Rb4BiPu3Se8 (R-3m)
functional: r2SCAN+rVV10
other spins edge below the valence band top: 1.12 eV
other spins edge above the conduction band bottom: 0.66 eV

C12H14CoN4O6S2 (P21/c)
functional: r2SCAN+rVV10
other spins edge below the valence band top: 0.59 eV
other spins edge above the conduction band bottom: 0.35 eV

Mn5Si3O12 (I41/a)
functional: r2SCAN+U
other spins edge below the valence band top: 1.61 eV
other spins edge above the conduction band bottom: 1.83 eV

Rb5NpF9 (Cmc21)
functional: r2SCAN+U
other spins edge below the valence band top: 1.71 eV
other spins edge above the conduction band bottom: 0.73 eV

Cs3WF7 (P4/mbm)
functional: r2SCAN+U
other spins edge below the valence band top: 1.54 eV
other spins edge above the conduction band bottom: 0.95 eV

Li3LaU2Se6 (C2/m)
functional: DFT (r2SCAN)
other spins edge below the valence band top: 2.06 eV
other spins edge above the conduction band bottom: 0.38 eV

V3BrCl7 (Cm)
functional: r2SCAN+U+rVV10
other spins edge below the valence band top: 1.99 eV
other spins edge above the conduction band bottom: 1.75 eV

KBaUCl6 (P-31c)
functional: r2SCAN+U
other spins edge below the valence band top: 3.23 eV
other spins edge above the conduction band bottom: 0.31 eV